PBEsol on HSE06 geometries predicts that an O vacancy with added 2 H (charge +2; 5.1 Å into the amorphous InGaZnO4 from the interface; nearest its centre are H at 1.3 Å, H at 1.4 Å and O at 1.8 Å) in a stack of amorphous HfO2 on amorphous InGaZnO4 (remark: atoms' shifts narrowly missed their lab check; one small model of the interface; includes a wider rearrangement of the stack; the passivant doesn't stay bonded at the defect) has an initial-state O 1s binding-energy shift caused by the defect (one atom 1.8 Å from the defect's centre, the lower in value of 2 sorts there) of 0.95 eV, an initial-state O 1s binding-energy shift caused by the defect (one atom 1.8 Å from the defect's centre, the higher in value of 2 sorts there) of 1.82 eV, an initial-state O 1s binding-energy shift caused by the defect (one atom 2.2 Å from the defect's centre) of 0.96 eV, an initial-state Ga 2p binding-energy shift caused by the defect (one atom 2.3 Å from the defect's centre) of 0.87 eV, an initial-state O 1s binding-energy shift caused by the defect (one atom 2.4 Å from the defect's centre) of 0.51 eV and an initial-state Ga 2p binding-energy shift caused by the defect (one atom 2.4 Å from the defect's centre) of 0.31 eV. detailed balance with unit sticking on optB88-vdW//rev-vdW-DF2 predicts that CH3CH2CH2CH3 adsorbate on Al/Cu-terminated η2-CuAl(001) slab (axes b < c < a) (remark: the same calculation in rev-vdW-DF2 missed its lab check on binding energies) has a log10 of the desorption rate constant in s⁻¹ (200 °C) of 10.5, a log10 of the desorption rate constant in s⁻¹ (300 °C) of 11.3 and a log10 of the desorption rate constant in s⁻¹ (400 °C) of 11.8. HSE06 hybrid DFT gives a C interstitial adjacent to a N interstitial (C_{i}–N_{i}) in 4H-carborundum (in its lowest form at each charge) (remark: not checked against measurements) a lowest principal value of the elastic dipole (positive if it expands the crystal) (charge +1, Fermi level at the valence band top) of 5.5 eV, a middle principal value of the elastic dipole (positive if it expands the crystal) (charge +1, Fermi level at the valence band top) of 13.5 eV and a highest principal value of the elastic dipole (positive if it expands the crystal) (charge +1, Fermi level at the valence band top) of 61.3 eV. ωB97M-V//r2SCAN+rVV10 gives the ligand transfer F* + AlCl(CH3)2 → CH3* + AlFCl(CH3), which hands CH3 to a top In atom (originally bonded to 3 O and 3 F; already with 2 CH3 in place of as many F; already 2.7 Å from its original site) on fluorinated bixbyite In2O3(111) with 3.4 F/nm² (1.78 nm² cell) (remark: not checked against measurements; other bonds change too) a reaction energy (from the separated reactants to the separated products) of -0.16 eV, a reaction energy (from the separated reactants to the adsorbed products, before desorption) of -2.24 eV and a desorption energy of the gaseous product of 2.09 eV. r2SCAN on HSE06 geometries gives a Cl-on-O substitution adjacent to a Sr-on-Zr substitution (Cl_{O}–Sr_{Zr}) in monoclinic zirconium(IV) oxide [P2_1/c] (charge -2, spin 1/2, on the O site with 3 Zr at a mean 2.09 Å, about C1 symmetry, nucleus: Sr with 6 O at 2.28 to 2.52 Å and 1 Cl at 2.74 Å, part of the defect, 3.64 Å from the atom with the most spin) a quadrupole coupling eQVzz/h of ⁸⁷Sr of 58.0 MHz and a net spin on the atom (in its Voronoi cell) of 0.001 electrons. HISS gives a Ni-on-B substitution (Ni_{B}) in c-boron nitride (net spin 3 μB at charge 0 and 2 μB at charge -1) (remark: such values missed their lab check) an emission width at 0 K (electron capture at charge 0) of 0.54 eV and an emission width at 0 K (hole capture at charge -1) of 0.52 eV. r2SCAN+rVV10//rev-vdW-DF2 gives the elementary step SiCl3N(CH3)2(ad) → N(CH3)2(ad) + SiCl3(ad) on HfSi(210) terminated by Si atoms (axis order b < c < a) (remark: the same calculation in rev-vdW-DF2 missed its lab check; only an estimate, as no saddle converged; further bonds break past the saddle) an activation barrier from the adsorbed reactant of 0.14 eV and an energy of the transition state relative to the gas-phase reactant of -0.85 eV. r2SCAN meta-GGA gives an Au-on-Ti substitution (Au_{Ti}) in rutile (titanium(IV) oxide) (net spin 1 μB at charge -2 and 0 μB at charge -3, in a metastable form at charge -2) (remark: depends on the cell's size; a lower state was found; this method missed its lab check) a transition level above valence band (-2/-3) of 1.69 eV and a transition level below conduction band (-2/-3) of 0.52 eV. r2SCAN meta-GGA predicts that an N dangling bond (backed by two Si) with added H near the interface of Si3N4 on the polar faces of Al0.25Ga0.75N (4.6 Å into the amorphous Si3N4 from interface 2, the N face, (000-1), of Al0.25Ga0.75N against Si3N4) (remark: one site in one model; a lower structure may be missing; not checked against measurements) has a binding energy (positive if bound) relative to interstitial H 5.7 Å into the amorphous Si3N4 (Fermi level at the VBM of Al0.25Ga0.75N) of 0.62 eV and a binding energy (positive if bound) relative to interstitial H 5.7 Å into the amorphous Si3N4 (Fermi level at mid-gap of Al0.25Ga0.75N) of 1.69 eV. PBE0-D3(BJ) on r2SCAN+rVV10 geometries gives the reaction La-O + H2O → La-OH + H-O of one molecule with one La-O bond in La2Hf2O7 in non-crystalline form (at one 2.5 Å bond picked for a low product, with the attacked La bonded to 7 O, and the leaving O to 2 Hf and 1 La at angles of 105° and 108° to the bond) (remark: a learned potential made the glass; the attacked bond doesn't fully break) a theoretical gap of the cell at Γ (at the transition state) of 5.84 eV and a theoretical gap of the cell at Γ (in the product) of 6.11 eV. r2SCAN meta-GGA gives a free-standing 3.16 nm thick (010) film of HfSi2 [Cmcm] (21 atomic layers, both faces Si-terminated and cut 2.10 Å above the next Hf layer) (remark: not checked against measurements) an excess energy over the bulk crystal (0 K, surplus atoms referred to diamond Si) of 0.125 eV/atom and an excess energy per nominal surface area (0 K, surplus atoms referred to diamond Si) of 1.96 J/m². GGA-PBEsol gives hexagonal cobalt metal (Co) [P6_3/mmc] (under a constant hydrostatic pressure of 8 GPa, in tension along [0001], other stresses relaxed, stress and strain counted from the hydrostatic state) (remark: past the first instability in PBEsol) a transverse strain (perpendicular to the load and to [2-1-10], at 12.5% tensile strain) of -2.0 %, a transverse strain (perpendicular to the load and to [2-1-10], at 15% tensile strain) of -2.3 %, a transverse strain (perpendicular to the load and to [2-1-10], at 17.5% tensile strain) of -2.6 %, a transverse strain (perpendicular to the load and to [2-1-10], at 20% tensile strain) of -2.8 %, a transverse strain (perpendicular to the load and to [2-1-10], at 22.5% tensile strain) of -3.1 % and a transverse strain (perpendicular to the load and to [2-1-10], at 25% tensile strain) of -3.3 %. RPBE on rescaled rev-vdW-DF2 geometries predicts that Zr substituted for one Ti atom 4.2 Å below the TiN(100) surface (remark: the same calculation in rev-vdW-DF2 missed its lab check on pure metals) has a substitution energy (Zr taken from solid Zr, Ti returned to solid Ti) of 0.44 eV. harmonic transition-state theory on RPBE//rev-vdW-DF2 predicts that CH2CH* + O* → CH2C* + OH* on Rh(100) has a log10 of the forward rate constant in s⁻¹ (200 °C, per site at unit coverages) of 4.1, a log10 of the forward rate constant in s⁻¹ (300 °C, per site at unit coverages) of 5.7, a log10 of the forward rate constant in s⁻¹ (400 °C, per site at unit coverages) of 6.8 and a log10 of the backward rate constant in s⁻¹ (300 °C, per site at unit coverages) of 1.4. HSE06 on r2SCAN geometries gives a Ga atom (bonded to 4 O at 1.83 to 1.91 Å) (the lower in coupling of 2 such) in amorphous oxide with a metal composition of In:Ga:Zn = 2:3:1 (defect-free, quenched sample 5) (remark: such values missed their lab check; a learned potential made the glass) a quadrupole coupling C_Q of ⁷¹Ga of -17.6 MHz. DFT-LDA predicts that planar-constrained hexagonal h-AlN with 8.33% of the cations replaced by Zn and 8.33% by Hf (clamped to the wurtzite phase's (0001) plane at 0% biaxial strain, one quasi-random Al40Zn4Hf4N48 cell) (remark: the same calculation in HSE06 missed its lab check) has a theoretical band gap (counting any defect levels) of 2.0 eV.